CrSiSe3 in R-3, no. 148 by r2SCAN+rVV10 → computed least direct gap 1.72 eV